Calculated properties

crystal; space group; functional; result; observed
olivine Mg2O4Si; -; HSE06 hybrid DFT; calculated band gap E_g 6.78 eV; band gap = 8.7 eV (forsterite, 300 K, normal-incidence specular reflectance)
Fe2SbTe3; #4; r2SCAN meta-GGA; mean atomic volume 23.7 Å³ per atom; -
rubidium gadolinium scandium oxide Rb5Gd2Sc3O10; #63; r²SCAN+rVV10; largest atomic magnetic moment 6.84 μB; -
Ge6IrO24TaZn8; #2; r²SCANh; formation energy from the elements -1.72 eV/atom; -
mercury titanium oxide HgTiO3; #12; HSEsol; "calculated smallest direct gap 3.51 eV; calculated band-gap energy (incl. SOC) 3.52 eV; ρ 7.68 g/cc"; -
BBi12Ga11O48; #65; HSE06 hybrid DFT; calculated band gap E_g 0.88 eV; -
Ti8Al2SbN4; Pmm2; r2SCAN meta-GGA; formation energy from the elements -1.22 eV/atom; -
scandium molybdenum nitride Sc2Mo3N6; #193; r2SCAN meta-GGA; mean atomic volume 10.8 Å³ per atom; -
barium erbium niobium oxide Ba2ErNbO6; #87; r2SCAN meta-GGA; formation energy from the elements -3.43 eV/atom; -
AlLiMg2O8V4; #139; r²SCAN+U; net spin moment 0.00 μ_B/atom; -
cesium telluride CsTe4; #14; r²SCAN+rVV10; "shear elastic modulus 7 GPa; modulus of elasticity in tension 19 GPa"; -
rubidium strontium chloride Rb2Sr3Cl8; #12; r²SCAN+rVV10; formation energy from the elements -2.67 eV/atom; -